Q: What does r²SCAN give for a (2-1-11)-oriented trigonal SrBi2O6 surface (P-31m, trigonal)?
A: The surface energy σ is 0.82 J/m^2.

Task: estimate the r²SCAN result for a (0001)-oriented hexagonal ErV17B36 surface (P6/mmm, hexagonal).
Answer: surface energy σ 2.55 J/m^2

Q: What does r²SCAN give for a (10-14)-oriented rhombohedral LiRh7O12 surface (R3, rhombohedral)?
A: The surface energy σ is 1.49 J/m^2.

Task: estimate the r2SCAN+rVV10 result for a (11-1)-oriented monoclinic Ag11GaMoAs3Se16 surface (Pm, monoclinic) (remark: perhaps lowered by a distortion).
Answer: surface energy σ 0.37 J/m^2

Task: estimate the r²SCAN result for a (021)-oriented orthorhombic CuVS3 surface (Pmn21, orthorhombic) (remark: may be polar).
Answer: surface energy σ 0.15 J/m^2

Q: What does r²SCAN give for the (12-32) surface of Pt7RhO15Cl (R3)?
A: The surface energy σ is 1.40 J/m^2.

Task: estimate the r²SCAN result for the (101) surface of ZrGe (Cmcm).
Answer: surface energy σ 1.19 J/m^2

Q: What does r²SCAN give for the (100) surface of Zr6GeSi (P-4)?
A: The surface energy σ is 1.85 J/m^2.

Q: What does r²SCAN give for a (100)-oriented orthorhombic BaCu2P4 surface (Fddd, orthorhombic)?
A: The surface energy σ is 0.63 J/m^2.

Q: What does r2SCAN+rVV10 give for a (001)-oriented triclinic BC18O2F15 surface (P-1, triclinic)?
A: The surface energy σ is 0.10 J/m^2.

Task: estimate the r²SCAN result for a (0001)-oriented hexagonal Cu2Ga surface (P-62m, hexagonal).
Answer: surface energy σ 1.22 J/m^2

Q: What does r²SCAN give for a (101)-oriented tetragonal Pb2HfO6 surface (P42/mnm, tetragonal)?
A: The surface energy σ is 1.15 J/m^2.

Task: estimate the r²SCAN result for a (11-24)-oriented hexagonal KZnP surface (P63/mmc, hexagonal).
Answer: surface energy σ 0.52 J/m^2

Task: estimate the r²SCAN result for a (130)-oriented orthorhombic LiCdTeBr surface (Pmn21, orthorhombic).
Answer: surface energy σ 0.17 J/m^2

Q: What does r2SCAN+rVV10 give for a (10-10)-oriented hexagonal Zr2AlN surface (P63/mmc, hexagonal)?
A: The surface energy σ is 1.83 J/m^2.

Q: What does r²SCAN give for a (221)-oriented L12 LiAl3 surface?
A: The surface energy σ is 0.91 J/m^2.

Task: estimate the r²SCAN result for the (010) surface of Sr12PbBi5PtSc5O36 (P1) (remark: may be polar).
Answer: surface energy σ 1.16 J/m^2

Q: What does r²SCAN give for a (001)-oriented tetragonal Ba2HfRuSiO3 surface (P4/nmm, tetragonal)?
A: The surface energy σ is 0.43 J/m^2.

Task: estimate the r²SCAN result for a (102)-oriented orthorhombic K4RuSb3F24 surface (Pmmm, orthorhombic).
Answer: surface energy σ 0.16 J/m^2

Task: estimate the r²SCAN result for the (20-1) surface of Sr5Si2N6 (C2/m).
Answer: surface energy σ 0.91 J/m^2

Task: estimate the r2SCAN+rVV10 result for the (101) surface of Ta2Ir2GaSb (I-42d) (remark: may be polar).
Answer: surface energy σ 2.65 J/m^2

Task: estimate the r²SCAN result for a (10-10)-oriented hexagonal Na8SiO6 surface (P63cm, hexagonal).
Answer: surface energy σ 0.62 J/m^2

Task: estimate the r2SCAN+rVV10 result for a (001)-oriented tetragonal BaScSbS surface (P4/nmm, tetragonal).
Answer: surface energy σ 0.35 J/m^2

Q: What does r²SCAN give for a (100)-oriented monoclinic PdGa2S4 surface (P2/c, monoclinic)?
A: The surface energy σ is 0.03 J/m^2.